Calculated properties

Crystal, Functional, Closest atomic contact across the interface [Å], Dipole potential step across the interface [eV]
"P42/mnm IrO2(100) on P63mc AlN(11-20), fit 2", r2SCAN+rVV10, 1.52, 1.30
Pm-3n V3Sn(110) on P31c Si3N4(10-10), r2SCAN+rVV10, 1.92, -0.0653
"Ag(110)/BaZrO3(100), coincidence cell 2", r2SCAN+rVV10, 2.37, 1.25
TiN(100)/CdSnP2(100), r2SCAN+rVV10, 2.57, -1.84
HfB12(110)/TiNiSn(110), r2SCAN+rVV10, 2.02, 0.397
R-3m Bi3Se4(0001) on P4/nmm WO3(001), r2SCAN+rVV10, 2.25, -1.68
TiB2(0001)/hexagonal GaN(10-10), r2SCAN+rVV10, 2.03, 0.752
I4/mmm In(101) on Pnma CaSnO3(010), r2SCAN+rVV10, 2.19, -0.374